Compound & System & Theory & Remark & WF of the uncoated surface [eV] \\
\hline
bare Mo(110) & ordered monolayer of the alcohol C18H38O (R-OH → RO* + ½ H2, R = octadecyl), 3.58 molecules per nm², 1 per cell & optB88-vdW on rev-vdW-DF2 geometries & not checked against measurements; noisy by about 0.05 eV & 4.84 \\
pristine Cu(100) & ordered monolayer of the thiol C12H10S (R-SH → RS* + ½ H2, R = biphenyl-4-yl), grafting density 3.94 molecules/nm², 2 per simulation cell & optB88-vdW on rev-vdW-DF2 geometries & not checked against measurements; noisy by about 0.05 eV & 4.87 \\
pristine Co(0001) & ordered monolayer of the phosphonic acid C2H7O3P (R-PO(OH)2 → RPO3H* + ½ H2, R = ethyl), grafting density 4.76 molecules/nm², 1 per simulation cell & optB88-vdW on rev-vdW-DF2 geometries & not checked against measurements; noisy by about 0.05 eV & 5.24 \\
pristine Au(111) & ordered monolayer of the thiol C10H5F17S (R-SH → RS* + ½ H2, R = 1H,1H,2H,2H-perfluorodecyl), grafting density 2.29 molecules/nm², 1 per simulation cell & optB88-vdW on rev-vdW-DF2 geometries & not checked against measurements; noisy by about 0.05 eV; without the herringbone reconstruction & 5.50 \\